Simulation summary

LiBe4H4(BH4)5 (No. 82)
functional: r2SCAN meta-GGA
net spin moment: 0.00 μ_B/atom

Sr3PtTe4 (Pmma)
functional: r2SCAN meta-GGA
net spin moment: 0.00 μ_B/atom

MgSe (magnesium selenide) (No. 223)
functional: r2SCAN+rVV10
net spin moment: 0.00 μ_B/atom

MgPdC (No. 143)
functional: r2SCAN meta-GGA
remark: the magnetic order is undecided
net spin moment: 0.03 μ_B/atom

Ti6IrCu (No. 123)
functional: r2SCAN meta-GGA
remark: the magnetic order is undecided
net spin moment: 0.79 μ_B/atom

SrCoSb2S5 (No. 2)
functional: r2SCAN meta-GGA
net spin moment: 0.00 μ_B/atom

LaMn3AlN4 (C2/m)
functional: r2SCAN meta-GGA
net spin moment: 0.00 μ_B/atom

GaNbMoO7 (No. 146)
functional: r2SCAN+rVV10
net spin moment: 0.00 μ_B/atom

Hf5C2 (No. 88)
functional: r2SCAN meta-GGA
net spin moment: 0.00 μ_B/atom

Mn2Ni3Ga (No. 12)
functional: OFR2
net spin moment: 0.00 μ_B/atom

SrZr2VN5 (No. 14)
functional: r2SCAN+rVV10
net spin moment: 0.00 μ_B/atom

Gd4O5 (I4cm)
functional: r2SCAN meta-GGA
remark: the magnetic order is undecided
net spin moment: 2.44 μ_B/atom